## gas-phase dissociative electron attachment e⁻ + AlMe2(iPr) → AlMe(iPr)⁻ + CH3
ωB97M-V//ωB97X-D3(BJ) results
remark: not checked against measurements
0 K thermochemical threshold energy: 2.60 eV